Calculations on an isolated neutral F–Zr atom pair (lowest electronic state found, relative to the separate atoms) with scalar-relativistic r2SCAN (remark: not checked against measurements) yield an interaction energy at a separation of 0.45 Å of 996.8 eV, an interaction energy at a separation of 0.5 Å of 744.3 eV, an interaction energy at a separation of 0.6 Å of 424.2 eV and an interaction energy at a separation of 0.7 Å of 239.7 eV.
With scalar-relativistic r2SCAN, we obtain for an isolated pair of neutral O and Ir atoms (lowest electronic state found, relative to the separate atoms) (remark: not checked against measurements; lacks spin-orbit coupling, which matters here) an interaction energy at a separation of 0.8 Å of 150.4 eV, an interaction energy at a separation of 0.9 Å of 84.31 eV, an interaction energy at a separation of 1 Å of 46.44 eV, an interaction energy at a separation of 1.1 Å of 23.91 eV, an interaction energy at a separation of 1.2 Å of 10.36 eV and an interaction energy at a separation of 1.3 Å of 2.419 eV.
With scalar-relativistic CCSD(T), we obtain for an isolated neutral C–Sr atom pair (lowest electronic state found, relative to the separate atoms) (remark: not checked against measurements) an interaction energy at a separation of 0.4 Å of 955.0 eV, an interaction energy at a separation of 0.45 Å of 692.3 eV, an interaction energy at a separation of 0.5 Å of 514.9 eV, an interaction energy at a separation of 0.6 Å of 303.1 eV, an interaction energy at a separation of 0.7 Å of 186.1 eV and an interaction energy at a separation of 0.8 Å of 114.1 eV.
Calculations on an isolated neutral Al–Ru atom pair (lowest electronic state found, relative to the separate atoms) with scalar-relativistic MP2 (remark: not checked against measurements) yield an interaction energy at a separation of 1.2 Å of 36.04 eV, an interaction energy at a separation of 1.3 Å of 21.99 eV, an interaction energy at a separation of 1.4 Å of 12.67 eV, an interaction energy at a separation of 1.5 Å of 6.575 eV, an interaction energy at a separation of 1.6 Å of 2.686 eV and an interaction energy at a separation of 1.8 Å of -1.403 eV.